First-principles data

Formula; Case; Functional; Remark; Optical mass for E ∥ a in the rigid-band model of the undoped crystal at matched electron density [m₀]; Optical mass for E ∥ b in the rigid-band model of the undoped crystal at matched electron density [m₀]; Optical effective mass along the c axis (undoped host, rigid bands, same electron concentration) [m₀]
Pmc21 MgZnO2 doped with 1.3×10^21 cm^-3 Ga on Zn sites (6.25% substitution); ordered alloy supercell, periodic charge-neutral doping, pristine r2SCAN lattice constants, SOC not included; HSE06 on r2SCAN geometries; this method missed its lab check; 0.480; 0.496; 0.488